crystal  case  method  remark  thermochemical threshold energy at 0 K [eV]
gas-phase dissociative electron attachment e⁻ + SeH(OiPr) → Se(OiPr) + H⁻  -  r2SCAN-D4//ωB97X-D3(BJ)  not checked against measurements  2.17
the gas-phase dissociative ionization e⁻ + RuOBr2 → RuBr2 + O⁺ + 2 e⁻  -  r2SCAN-D4//ωB97X-D3(BJ)  not checked against measurements; a ground state's spin is unsure  18.35
gas-phase negative ion formation via e⁻ + GeHF₂Cl → GeHF₂⁻ + Cl  -  r2SCAN-D4//ωB97X-D3(BJ)  not checked against measurements  1.55
electron-impact ion-pair formation from gas-phase ZrCl(NH₂)₂ yielding ZrCl(NH₂)⁺ and NH₂⁻  -  r2SCAN-D4//ωB97X-D3(BJ)  not checked against measurements  10.41
gas-phase dissociative ionization e⁻ + SiMe(NH2) → SiMe⁺ + NH2 + 2 e⁻  -  ωB97M-V//ωB97X-D3(BJ)  not checked against measurements  11.37
the gas-phase dissociative ionization e⁻ + NbEtCl4 → NbEtCl3⁺ + Cl + 2 e⁻  -  PBE0-D3(BJ)//ωB97X-D3(BJ)  not checked against measurements  10.39
dissociative ionization of gaseous C₃F₃ into CFCCF + F⁺ + 2 e⁻ by electron impact  parent molecule: trifluoropropargyl radical  CCSD(T)//ωB97X-D3(BJ)  not checked against measurements; a ground state's spin is unsure  21.89
gas-phase DEA reaction e⁻ + N₂F₄ → NF₂⁻ + NF₂  parent molecule: tetrafluorohydrazine  ωB97M-V//ωB97X-D3(BJ)  not checked against measurements  -0.27
gas-phase dissociative ionization e⁻ + ScH(vinyl)2 → Sc(vinyl)2⁺ + H + 2 e⁻  -  B2GP-PLYP-D3(BJ)//ωB97X-D3(BJ)  not checked against measurements  8.68
dissociative ionization of gaseous TiH₂Cl by electron impact to give rearranged TiH₂⁺, neutral Cl and 2 outgoing electrons  -  ωB97M-V//ωB97X-D3(BJ)  not checked against measurements; unsure, as CCSD(T) disagrees  11.55
dissociative ionization of gas-phase FeOCl by electron impact to give FeO⁺ + Cl + 2e⁻  -  r2SCAN-D4//ωB97X-D3(BJ)  not checked against measurements; a ground state's spin is unsure  12.73
gas-phase negative ion formation via e⁻ + HfCl₃I → HfCl₂I⁻ + Cl  -  ωB97M-V//ωB97X-D3(BJ)  not checked against measurements  3.83
electron-impact ion-pair formation from gas-phase AsH(OH) yielding AsH⁺ and OH⁻  -  CCSD(T)//ωB97X-D3(BJ)  not checked against measurements  11.00
gas-phase DEA pathway of WCl₅(SH) with WCl₅⁻ as the ionic fragment and SH as the neutral fragment  -  B2GP-PLYP-D3(BJ)//ωB97X-D3(BJ)  not checked against measurements  -1.60
dissociative ionization of gas-phase CH₃CCl₃ by electron impact to give CH₃CCl₂⁺ + Cl + 2e⁻  parent molecule: 1,1,1-trichloroethane  B2GP-PLYP-D3(BJ)//ωB97X-D3(BJ)  this method's mean absolute error is over its lab check's limit  10.66
dissociative ionization of gaseous TeOF₃ into TeOF₂ + F⁺ + 2 e⁻ by electron impact  -  ωB97M-V//ωB97X-D3(BJ)  not checked against measurements  19.36
the gas-phase dissociative electron attachment e⁻ + GeMe3(NH2) → GeMe2(NH2) + CH3⁻  -  B2GP-PLYP-D3(BJ)//ωB97X-D3(BJ)  not checked against measurements  3.33
dissociative ionization of gaseous H₂Se into SeH + H⁺ + 2 e⁻ by electron impact  -  r2SCAN-D4//ωB97X-D3(BJ)  not checked against measurements  16.88
the gas-phase dissociative ionization e⁻ + CoBr(CO)2 → Co(CO)2⁺ + Br + 2 e⁻  -  CCSD(T)//ωB97X-D3(BJ)  not checked against measurements  10.27
gas-phase negative ion formation via e⁻ + CF₃CH₂CHF₂ → CF₃CH₂CHF⁻ + F  parent molecule: 1,1,1,3,3-pentafluoropropane  ωB97M-V//ωB97X-D3(BJ)  not checked against measurements  4.31
dissociative ionization of gas-phase GeCl₂Br by electron impact to give GeCl₂⁺ + Br + 2e⁻  -  r2SCAN-D4//ωB97X-D3(BJ)  not checked against measurements  11.61
dissociative ionization of gas-phase ICl₃ by electron impact to give ICl₂⁺ + Cl + 2e⁻  -  ωB97M-V//ωB97X-D3(BJ)  not checked against measurements  10.48
gas-phase negative ion formation via e⁻ + SiHBr₂ → SiHBr⁻ + Br  -  PBE0-D3(BJ)//ωB97X-D3(BJ)  not checked against measurements  1.43
gas-phase dissociative electron attachment e⁻ + AlCl2(StBu) → AlCl(StBu)⁻ + Cl  -  PBE0-D3(BJ)//ωB97X-D3(BJ)  not checked against measurements  2.93
gas-phase dissociative electron attachment e⁻ + CF3COMe → CF3C(O)CH2 + H⁻  parent molecule: 1,1,1-trifluoroacetone  ωB97M-V//ωB97X-D3(BJ)  not checked against measurements  3.30
gas-phase dissociative ionization e⁻ + GeHMe2 → GeHMe + CH3⁺ + 2 e⁻  -  ωB97M-V//ωB97X-D3(BJ)  not checked against measurements  11.80
gas-phase negative ion formation via e⁻ + BiH₃ → BiH₂⁻ + H  -  PBE0-D3(BJ)//ωB97X-D3(BJ)  not checked against measurements  1.16
dissociative ionization of gas-phase OsI₃ by electron impact to give OsI₂⁺ + I + 2e⁻  -  B2GP-PLYP-D3(BJ)//ωB97X-D3(BJ)  not checked against measurements  10.84
electron-impact ion-pair formation from gas-phase SiCl₂BrI giving SiClBrI⁺ and Cl⁻  -  ωB97M-V//ωB97X-D3(BJ)  not checked against measurements  8.43
gas-phase dissociative ionization e⁻ + GeMeI → GeI + CH3⁺ + 2 e⁻  -  B2GP-PLYP-D3(BJ)//ωB97X-D3(BJ)  not checked against measurements  12.35
gas-phase dissociative electron attachment e⁻ + InMeF2 → InMeF⁻ + F  -  CCSD(T)//ωB97X-D3(BJ)  not checked against measurements  2.86
gas-phase dissociative electron attachment e⁻ + BMe2(OiPr) → BMe2⁻ + OiPr  -  PBE0-D3(BJ)//ωB97X-D3(BJ)  not checked against measurements  5.77